Simulation summary

According to DFT (r2SCAN), a nearest-neighbor Sn_C–B_C pair in carbon (Fd-3m) (charge +1, C3v symmetry, atom: the defect's B, with 3 C and 1 Sn as neighbours) has an on-site IFC along the stiffest principal axis (rest of the lattice fixed) of 40.8 eV/Å², a second-largest eigenvalue of the single-atom Hessian (all other atoms frozen) of 39.3 eV/Å² and a smallest eigenvalue of the on-site force-constant matrix with all other atoms held fixed of 32.7 eV/Å².
At the DFT (r2SCAN) level, a nearest-neighbor S_O–Ga_Si pair in low quartz (silicon dioxide) (charge +2, C1 symmetry, atom: the defect's S, with 1 O and 1 Si as neighbours) shows an on-site IFC along the stiffest principal axis (rest of the lattice fixed) of 34.1 eV/Å², a second-largest eigenvalue of the single-atom Hessian (all other atoms frozen) of 11.5 eV/Å² and a smallest eigenvalue of the on-site force-constant matrix with all other atoms held fixed of 2.89 eV/Å².
At the DFT (r2SCAN) level, a nearest-neighbor V_O–B_Mg pair in B1 magnesia (charge 0, Cs symmetry, atom: the defect's B, with 2 O and 3 Mg as neighbours) shows an on-site IFC along the stiffest principal axis (rest of the lattice fixed) of 16.1 eV/Å², a second-largest eigenvalue of the single-atom Hessian (all other atoms frozen) of 14.3 eV/Å² and a smallest eigenvalue of the on-site force-constant matrix with all other atoms held fixed of 8.56 eV/Å².
At the DFT (r2SCAN) level, B on Ga's site next to Sn on Ga's site in zinc-blende GaAs (F-43m) (charge +1, Cs symmetry, atom: the defect's B, with 4 As as neighbours) shows an on-site IFC along the stiffest principal axis (rest of the lattice fixed) of 9.56 eV/Å², a second-largest eigenvalue of the single-atom Hessian (all other atoms frozen) of 9.46 eV/Å² and a smallest eigenvalue of the on-site force-constant matrix with all other atoms held fixed of 8.99 eV/Å².
According to DFT (r2SCAN), B on Ga's site next to Mn on Ga's site in wurtzite GaN (P63mc) (charge 0, C1 symmetry, atom: the defect's B, with 4 N as neighbours) has an on-site IFC along the stiffest principal axis (rest of the lattice fixed) of 17.6 eV/Å², a second-largest eigenvalue of the single-atom Hessian (all other atoms frozen) of 15.5 eV/Å² and a smallest eigenvalue of the on-site force-constant matrix with all other atoms held fixed of 14.7 eV/Å².
At the DFT (r2SCAN) level, a nearest-neighbor H_i–Na_Sn pair in α-stannous oxide (P4/nmm) (charge 0, C1 symmetry, atom: the defect's Na, with 4 O and 1 H as neighbours) shows an on-site IFC along the stiffest principal axis (rest of the lattice fixed) of 6.41 eV/Å², a second-largest eigenvalue of the single-atom Hessian (all other atoms frozen) of 3.25 eV/Å² and a smallest eigenvalue of the on-site force-constant matrix with all other atoms held fixed of 2.27 eV/Å².
At the DFT (r2SCAN) level, a nearest-neighbor Ga_Si–C_Si pair in 4H-carborundum (4H polytype, charge -1, Cs symmetry, atom: the defect's C, with 4 C as neighbours) shows an on-site IFC along the stiffest principal axis (rest of the lattice fixed) of 23.3 eV/Å², a second-largest eigenvalue of the single-atom Hessian (all other atoms frozen) of 20.4 eV/Å² and a smallest eigenvalue of the on-site force-constant matrix with all other atoms held fixed of 20.1 eV/Å².
At the DFT (r2SCAN) level, a nearest-neighbor Nb_Zr–C_O pair in monoclinic zirconium oxide (P21/c) (charge +3, at a 3-fold site of O, C1 symmetry, atom: the defect's C, with 2 O, 1 Nb and 2 Zr as neighbours) shows an on-site IFC along the stiffest principal axis (rest of the lattice fixed) of 32.1 eV/Å², a second-largest eigenvalue of the single-atom Hessian (all other atoms frozen) of 20.2 eV/Å² and a smallest eigenvalue of the on-site force-constant matrix with all other atoms held fixed of 9.81 eV/Å².
At the DFT (r2SCAN) level, a nearest-neighbor Si_Y–N_O pair in cubic yttrium(III) oxide (Ia-3) (charge +2, C1 symmetry, atom: the defect's Si, with 3 O and 1 N as neighbours) shows an on-site IFC along the stiffest principal axis (rest of the lattice fixed) of 38.1 eV/Å², a second-largest eigenvalue of the single-atom Hessian (all other atoms frozen) of 36.7 eV/Å² and a smallest eigenvalue of the on-site force-constant matrix with all other atoms held fixed of 32.9 eV/Å².
At the DFT (r2SCAN) level, a nearest-neighbor F_O–C_O pair in α-aluminium oxide (charge -3, C1 symmetry, atom: the defect's C, with 5 Al as neighbours) shows an on-site IFC along the stiffest principal axis (rest of the lattice fixed) of 38.6 eV/Å², a second-largest eigenvalue of the single-atom Hessian (all other atoms frozen) of 29.1 eV/Å² and a smallest eigenvalue of the on-site force-constant matrix with all other atoms held fixed of 17.4 eV/Å².
At the DFT (r2SCAN) level, a nearest-neighbor V_Sb–Be_Ga pair in zinc blende gallium(III) antimonide (F-43m) (charge +2, C3v symmetry, atom: the defect's Be, with 3 Sb as neighbours) shows an on-site IFC along the stiffest principal axis (rest of the lattice fixed) of 8.52 eV/Å², a second-largest eigenvalue of the single-atom Hessian (all other atoms frozen) of 8.51 eV/Å² and a smallest eigenvalue of the on-site force-constant matrix with all other atoms held fixed of 2.25 eV/Å².
At the DFT (r2SCAN) level, a nearest-neighbor Ta_W–N_Se pair in 2H-tungsten(IV) selenide (2H polytype, at the measured lattice, charge 0, Cs symmetry, atom: the defect's N, with 2 W and 1 Ta as neighbours) shows an on-site IFC along the stiffest principal axis (rest of the lattice fixed) of 18.9 eV/Å², a second-largest eigenvalue of the single-atom Hessian (all other atoms frozen) of 17.3 eV/Å² and a smallest eigenvalue of the on-site force-constant matrix with all other atoms held fixed of 15.6 eV/Å².